Within r²SCAN, the vacancy–N complex (V_{Te}–N_{Te}) in cubic zinc telluride (charge state +1, Cs symmetry) (remark: the structure may be metastable in r2SCAN; further local modes may be missing) is found to have an average N–Zn bond length (4 bonds of the defect N, 64-site supercell, single k-point) of 1.979 Å and a total spin magnetic moment of 0 μB.